Calculated properties

With r2SCAN, we obtain for the orthorhombic AuAg5Y6(001) surface in Cmmm (top layer 3 Ag, then 3 Y) a WF of 4.0 eV.

With r2SCAN, we obtain for the tetragonal Zn4RuY2(110) surface in P4/nmm (top layer YZn2, then Zn) a WF of 4.2 eV.

Calculations on the (001) surface of Li4Nd3Ge4 in Immm (ending in Nd over NdGe2) with r2SCAN yield a WF of 2.1 eV.

With r2SCAN, we obtain for the cubic Al20Ti2La(100) surface in Fd-3m (top layer 4 Al, then Al) a WF of 4.3 eV.

With r2SCAN, we obtain for the rhombohedral InAg2PtSc4(10-11) surface in R-3m (top layer half a plane of In, then Sc) a WF of 3.7 eV.

Calculations on the cubic Ta7AlN8(311) surface in Fm-3m (top layer 2 Ta (out of AlTa3), then N (out of 3 N) and N) with r2SCAN yield a WF of 3.9 eV.

With r2SCAN, we obtain for the tetragonal Sn3La5(110) surface in I4/mcm (top layer 2 La, then Sn) a WF of 2.9 eV.

Calculations on the orthorhombic Sc7Ge2Te2(001) surface in Imm2 (top layer 2 Sc, then Sc) with r2SCAN yield a WF of 2.8 eV.